DFT results

HSE run on Si, (Zn(Si) + F(i)) complex finished: binding energy (positive if they attract) (Zn_Si(0) + F_i(+1) → Zn_Si–F_i(+1)) = 1.07 eV, binding energy (positive if they attract) (Zn_Si(-1) + F_i(+1) → Zn_Si–F_i(0)) = 1.32 eV, binding energy (positive if they attract) (Zn_Si(-2) + F_i(+1) → Zn_Si–F_i(-1)) = 1.51 eV
HSE run on ZnO, (F(O) + Li(Zn)) complex (remark: Li_Zn probably holds its hole too weakly here) finished: binding energy (positive if they attract) (F_O(+1) + Li_Zn(-1) → F_O–Li_Zn(0)) = 0.90 eV